Calculated properties

## fcc Ir Σ9 (221)[11̄0] symmetrical tilt grain boundary with W impurity, most stable site, one solute atom per 0.89 nm²
r²SCAN results
shortest W-Ir distance from the solute: 2.63 Å
Bader charge of the W solute: 1.39 e
Voronoi volume of the W solute: 14.0 Å³